| Compound | Space group | Case | Functional | Strain energy [meV atom⁻¹] | Mean in-plane stress σ<sub>∥</sub> (positive = tensile) [GPa] |
|---|---|---|---|---|---|
| TaNb3C2N2 | R-3m | +0.8% biaxial strain in the (0001) plane | MACE-MPA-0 (machine-learned potential) | 1.743 | 3.159 |